Simulation summary

We ran r²SCAN on Zn3CdS4 (Pmn2_1) and found that its shear modulus G is 29 GPa and its modulus of elasticity is 77 GPa.

When Pb3Br2ClF3 (Cmme) (no spin) is calculated with r²SCAN, the shear modulus G is 18 GPa and the modulus of elasticity is 47 GPa.

We ran r²SCAN on RuSeS (P2_13) and found that its shear modulus G is 115 GPa and its modulus of elasticity is 281 GPa.

When Sn16ICl8F55 (Pm) is calculated with r2SCAN+rVV10, the shear modulus G is 23 GPa and the modulus of elasticity is 56 GPa.

We ran r²SCAN on GaNiLu (P-62m) and found that its shear modulus G is 35 GPa and its modulus of elasticity is 95 GPa.

When Pt2Ca2Si (C2/c) is calculated with r²SCAN, the shear modulus G is 41 GPa and the modulus of elasticity is 106 GPa.

We ran r²SCAN on Rh6Ce2B (Fm-3m) (no spin) and found that its shear modulus G is 60 GPa and its modulus of elasticity is 162 GPa.

When Ti2ON (R-3m) is calculated with PBE, the shear modulus G is 125 GPa and the modulus of elasticity is 319 GPa.

When Ti2N2BrF (P-1) is calculated with r2SCAN+rVV10, the shear modulus G is 26 GPa and the modulus of elasticity is 67 GPa.

We ran r²SCAN on PtCuO2 (Pmna) and found that its shear modulus G is 49 GPa and its modulus of elasticity is 134 GPa.

When Eu2Si2O7 (C2/m) is calculated with r²SCAN, the shear modulus G is 48 GPa and the modulus of elasticity is 130 GPa.

When Pa2CoO6 (C2/c) is calculated with r2SCAN+U, the shear modulus G is 47 GPa and the modulus of elasticity is 129 GPa.